triclinic K2B2Se7 in P-1, no. 2, Vac_B[0] defect, 44-atom cell, from the pure elements | DFT (r2SCAN) | formation energy 2.1 eV
tetragonal Ca2ZnCu11Ge4 in I4/mmm, no. 139 | DFT (PBEsol) | volume 15 Å³/atom
tetragonal AgIn5 in P4/mmm, no. 123 | rMS-RPBEl | density of states within about 0.2 eV of the Fermi level 0.385 states/eV per atom
TlBr in Cmcm, neutral Tl vacancy, 24-atom cell, Br-rich | vdW-DF-cx | formation energy 0.0 eV
orthorhombic Nb2WSiGe in Pmc2_1, no. 26 | DFT (r2SCAN) | density 9.934 g/cm³ | mean distance to the nearest neighbour 2.545 Å | lattice constant a 3.557 Å | lattice constant b 6.656 Å | lattice constant c 6.642 Å | mean distance from Si to its 9 nearest neighbours 2.602 Å
HfZrCuSi4, (001)-oriented slab, about 7 Å thick (on the ordered crystal's own axes), with Au for the outermost Cu | SG4 (remark: doubtful) | density of states within about 0.2 eV of the Fermi level 0.562 states/eV per atom
orthorhombic BaIn2S2Se2 in Cccm, no. 66, P_S defect, 1 in 8 | SCAN+rVV10 (remark: doubtful: it includes the strain energy of another functional's geometry) | substitution energy 2.6 eV
orthorhombic MgIn3Ga2O8 in Imm2, no. 44 | DFT (r2SCAN) | volume 12 Å³/atom
monoclinic AgGe2As3 in Cc, no. 9 | SevenNet-0 (machine-learned potential) | elastic Debye temperature 141.1 K
NiAs-type CoS in P6_3/mmc, no. 194, (10-10) facet, 8.6 Å film | hybrid DFT (HSE06) (remark: doubtful: it includes the strain energy of another functional's geometry) | surface energy 0.6 J/m2
Au4Ag3In2, (001) film, about 8 Å thick (on the ordered crystal's own axes), with Cu for the outermost Ag | hybrid DFT (HSE06) | density of states within about 0.2 eV of the Fermi level 0.252 states/eV per atom
HfMo2O8 in Pmn21 | DFT (r2SCAN) | formation energy -2.6 eV/atom
monoclinic Sn3Ge2Si7 in Cm, no. 8, Al_Sn defect (next to 3 Si and 1 Sn), 16.7% Al | MS-B86bl | density of states within about 0.4 eV of the Fermi level 0.111 states/eV per atom
monoclinic LiCa2RuO6 in P2_1/c, no. 14 | DFT-LDA | density of states within about 0.4 eV of the Fermi level 0.501 states/eV per atom | spin polarisation near the Fermi level 19.32 % | largest spin moment on one atom 0.386 μB
Pd4MnPt5Ni4 in Amm2 | DFT (PBEsol) | calculated band gap 0.0 eV
trigonal CsNa4LiBi2 in P3m1, no. 156 | TASK | electron effective mass 0.18 m_e
monoclinic Sc2AsSb in C2/m, no. 12 | rev-vdW-DF2 | volume 23 Å³/atom
CaF2-type PtAl2, Cd_Al defect, 1 in 16 | DFT (PBEsol) | density of states within about 0.4 eV of the Fermi level 0.386 states/eV per atom
tetragonal HfS in I4_1md, no. 109, (110) facet, 3.6 Å film | r²SCAN+D3(BJ) | surface energy 1.9 J/m2
Pb4Sn3S7 in Cm, neutral Sn-on-Pb antisite (site 3 of 4), 42-atom cell | ωB97X (remark: doubtful) | calculated widest gap near the Fermi level 3.885 eV | calculated gap between filled and empty levels 3.885 eV
tetragonal Ru2Ni3PtAl6 in P4/mmm, no. 123, Ge_Al defect (site 1 of 3), 16.7% Ge | DFT (PBEsol) | density of states within about 0.4 eV of the Fermi level 0.428 states/eV per atom
trigonal Ta2V2CN3 in P3m1, no. 156, (11-20) facet, 4.7 Å film | hybrid DFT (HSE06) | calculated band gap 0.0 eV
triclinic Sb6Se4Te5 in P-1, no. 2, Vac_Se[0] defect (6-fold site), 30-atom cell, from the pure elements | MS-PBEl (remark: doubtful: it includes the strain energy of another functional's geometry) | formation energy 1.6 eV
In2TeSe in P63mc, sheet, 1 layer | vdW-DF2 | electron effective mass 0.16 m_e
Zr7TiCo2Ag6 in I4mm | MACE-MPA-0 (machine-learned potential) | shear modulus (Hill average) 26.99 GPa | Young's modulus (Hill average) 74.59 GPa | highest zone-centre vibration of the computed cell 206.4 cm⁻¹ | energy of mixing from Ti4CoAg3 and Zr4CoAg3 in the P4/mmm structure -5.531 meV/atom | Poisson's ratio (Hill average) 0.382 | longitudinal speed of sound in a polycrystal 4.197 km/s
La4PdZn in P4/mcc, (101) surface, 7.0 Å film | WC (remark: doubtful: it includes the strain energy of another functional's geometry) | surface energy 1.0 J/m2
cubic NbCo4Cu in F-43m, no. 216, Zn_Co defect, 1 in 16 | hybrid DFT (HSE06) | density of states within about 0.4 eV of the Fermi level 0.357 states/eV per atom | spin polarisation near the Fermi level -8.34 % | largest spin moment on one atom 2.018 μB
tetragonal CaRu4Sn6 in I-42m, no. 121, (001) facet, 9.8 Å film | DFT (r2SCAN) | calculated band gap 0.0 eV
delafossite YCuO2 in R-3m, no. 166, Li_Cu defect, 1 in 13 | DFT (r2SCAN) | lattice constant a 3.527 Å | lattice constant c 17.03 Å | mean distance from the doped site to its 2 nearest neighbours 1.812 Å | change in volume per atom -0.102 %
orthorhombic ZnGeO3 in Pnma, no. 62, (001) facet, 10.0 Å film | r²SCAN+rVV10 | ionization potential 7.3 eV
CuAgBiO3 in Pc | BEEF-vdW (remark: doubtful: it includes the strain energy of another functional's geometry) | energy of mixing from Ag2BiO3 and Cu2BiO3 in the Pc structure 21.96 meV/atom
rhombohedral ZrTiAs2 in R3m, no. 160 | DFT (r2SCAN) | volume 19 Å³/atom